Calculated properties

am-InGaZnO4, O atom (bonded to 2 In, 1 Ga and 1 Zn; 3.31 Å from the defect) at an O vacancy holding two H (charge 0; as two H on metals; the missing O was bonded to 1 In, 1 Ga and 1 Zn; nearest metals Ga at 1.8 Å, Zn at 2.2 Å, In at 2.3 Å, Zn at 2.8 Å and Ga at 3.6 Å) | HSE06 on r2SCAN geometries (remark: such values missed their lab check; a learned potential made the glass; includes a lasting rearrangement of the glass) | ¹⁷O quadrupolar coupling constant C_Q: 3.31 MHz